Simulation summary

| formula | space group | system | functional | result |
|---|---|---|---|---|
| wurtzite HgTe | P63mc | +0.75% biaxial strain in the (11-20) plane | PBEsol | softest optical mode frequency at q = 0 (negative if unstable) 18.16 cm⁻¹ |
| Na2ZrWCl6 | P-3m1, #164 | - | optB88-vdW | volume per atom 23.7 Å³/atom |